Calculated properties

| formula | system | functional | length of the new Ga-F bond in the product [Å] | length of the new As-H bond in the product [Å] |
|---|---|---|---|---|
| GaAs(100)-(2×2), ending in As dimers with one H each | etch step *Ga + *AsH + HF(g) + NH3(g) → *Ga-F + *AsH-H + NH3(g) (HF splitting its H-F bond over Ga and AsH, with NH3 as the proton's relay), 1.28 nm² cell | r2SCAN+rVV10 | 2.05 | 1.52 |